Formula & Space group & Case & Functional & Remark & Hole effective mass (harmonic mean over directions) [mₑ] \\
\hline
MgLaNO & No. 29 & - & OFR2 & - & 0.914 \\
tantalum oxytriiodide & No. 12 & - & r2SCAN+D3(BJ) & doubtful & 0.859 \\
C$_{4}$H$_{5}$NO$_{3}$ & No. 19 & under 1 GPa & MS1 & doubtful & 6.591 \\
Cs$_{4}$Mg$_{2}$Cd$_{2}$Sb$_{3}$As & No. 42 & under 2 GPa & MS-B86bl & - & 0.395 \\